Simulation summary

a-In-Ga-O (cation ratio In:Ga = 1:2), O atom (bonded to 1 In and 2 Ga; 3.44 Å from the defect) at interstitial H (charge -1; as a hydroxyl; nearest metals Ga at 2.5 Å, Ga at 2.5 Å, Ga at 2.5 Å, Ga at 2.6 Å and In at 2.8 Å); LAK on r2SCAN geometries (remark: such values missed their lab check; a learned potential made the glass; metals trap two of the electrons, and in HSE06 such forms are almost never as stable as charge +1; includes a lasting rearrangement of the glass); nuclear quadrupole coupling constant C_Q of ¹⁷O 4.68 MHz
amorphous InGaZnO4 quenched at 3 K/ps, O atom (bonded to 1 In, 1 Ga and 1 Zn; 2.57 Å from the defect) at an O vacancy (charge 0; the missing O was bonded to 1 In, 1 Ga and 1 Zn; nearest metals Zn at 1.5 Å, In at 1.6 Å, Ga at 2.6 Å, Ga at 3.3 Å and In at 3.7 Å); DFT (r2SCAN) (remark: such values missed their lab check; a learned potential made the glass); nuclear quadrupole coupling constant C_Q of ¹⁷O 3.17 MHz; electric-field-gradient (EFG) asymmetry η 0.73
a-Ga-Zn-O (cation ratio Ga:Zn = 5:1), O atom (bonded to 3 Ga at 1.89 to 1.96 Å) (the higher in coupling of 2 such), quenched structure 4, no defects; DFT (r2SCAN) (remark: such values missed their lab check; a learned potential made the glass); nuclear quadrupole coupling constant C_Q of ¹⁷O 5.49 MHz; electric-field-gradient (EFG) asymmetry η 0.59
amorphous InGaZnO_x (In/Ga/Zn molar ratio 1/4/1), O atom (bonded to 1 In, 2 Ga and 1 Zn at 1.89 to 2.20 Å), quenched structure 3, no defects; HSE06 on r2SCAN geometries (remark: such values missed their lab check; a learned potential made the glass); nuclear quadrupole coupling constant C_Q of ¹⁷O 2.25 MHz
a-Ga-Zn-O (cation ratio Ga:Zn = 1:1), O atom (bonded to 2 Ga and 1 Zn; 3.61 Å from the defect) at an O vacancy (charge +2; the missing O was bonded to 2 Ga and 1 Zn; nearest metals Ga at 1.6 Å, Ga at 2.0 Å, Zn at 2.0 Å, Zn at 3.0 Å and Zn at 3.4 Å); HSE06 on r2SCAN geometries (remark: such values missed their lab check; a learned potential made the glass; includes a lasting rearrangement of the glass); nuclear quadrupole coupling constant C_Q of ¹⁷O 5.77 MHz